Pb₅SnS₆ (space group No. 12) was studied in r2SCAN+rVV10, where its distance to the next valence band equals 0.71 eV.